BiPd4Sr [F-43m] | DFT-r2SCAN | interband ε2 (0.5 eV) 111 | interband ε2 (0.75 eV) 43 | interband ε2 (1 eV) 27 | interband ε2 (1.25 eV) 24 | interband ε2 (1.5 eV) 22 | interband ε2 (2 eV) 17
SnLa4 [Imma] | DFT-r2SCAN | interband ε2 (0.5 eV) 97 | interband ε2 (0.75 eV) 74 | interband ε2 (1 eV) 51 | interband ε2 (1.25 eV) 40 | interband ε2 (1.5 eV) 32 | interband ε2 (2 eV) 22